Simulation summary

formula	symmetry	functional	energy of formation [eV per atom]	experiment
Ca$_4$OPSb	I4mm	r²SCAN+rVV10	-1.90	-
GdNiZn	Pnma	PBE	-0.44	-
Cl$_3$CsSn	R$\bar{3}$	PBE	-1.48	-
NbO$_6$RbSrTi	Cm	r2SCAN	-3.06	-
Be$_4$Rh$_3$	C2/m	r2SCAN	-0.64	-
Sc2CF2	Pmmn	r²SCAN+rVV10	-2.67	-
LuRu	Pm-3m	r2SCAN	-0.45	-
As$_2$O$_3$	Pnma	r²SCAN+D4	-1.06	As4O6 (monoclinic, P21/c): formation enthalpy -312.8 kcal/mol, or -1.356 eV/atom (298 K)
NaAlTe2	Pna21	HSE06	-0.82	-
Mg$_3$Sb$_2$	P$\bar{3}$m1	r2SCAN	-0.50	formation enthalpy -313 kJ/mol (trigonal, 298 K)
CaIr2Si2	I4/mmm	PBE	-0.93	-
Co	P6$_3$/mmc	PBE	0.01	Co (β, fcc, Fm-3m): formation enthalpy 0.11 kcal/mol (298 K, relative to α hexagonal Co)